DFT results

TiW2TaSi4 (space group Pmm2); DFT (r2SCAN) (remark: doubtful); near-Fermi-level density of states (DOS, window half-width ≈ 0.2 eV): 0.385 states/eV per atom